rock-salt magnesium monoxide, vacancy–Sc complex (V_O–Sc_Mg), charge-state-specific ground-state geometry by DD-r2SCAN (remark: not checked against measurements) => charge-state transition level (+1/0) referenced to the VBM 6.85 eV, pressure coefficient of ε(+1/0) − EV 9 meV/GPa, pressure coefficient of the depth of the (+1/0) charge transition level below the conduction band edge 56 meV/GPa
HfSiO4 (I41/amd), interstitial Co by HSE (remark: a lower state may be missing; less sure for a partly filled d or f shell; the host's gap may be too narrow; this method missed its lab check) => charge-state transition level (+3/+2) referenced to the VBM 1.11 eV, charge-state transition level (+3/+2) under the CBM 6.14 eV, charge-state transition level (+2/+1) referenced to the VBM 3.14 eV, charge-state transition level (+2/+1) under the CBM 4.10 eV, charge-state transition level (+1/0) referenced to the VBM 5.66 eV, charge-state transition level (+1/0) under the CBM 1.58 eV
tetragonal hafnium(IV) oxide, Er substitutional on Hf (Er_Hf) by HSE (remark: the host's gap may be too narrow; set by a bond between the host's own atoms, which hardly bind the guest; not checked against measurements; 4f levels left out) => charge-state transition level (+1/-1) referenced to the VBM 1.49 eV, charge-state transition level (+1/-1) under the CBM 4.85 eV
theta-aluminum(III) oxide (C2/m, monoclinic), Al vacancy (V_Al), Al site with 4 O ligands, mean bond length 1.77 Å, net spin moment 2 μB when the charge is +1 and 3 μB when it is 0 by r²SCAN (remark: the spin is unsure; one charge would lose its carrier to a band; this method missed its lab check) => charge-state transition level (+1/0) referenced to the VBM -0.38 eV, charge-state transition level (+1/0) under the CBM 5.95 eV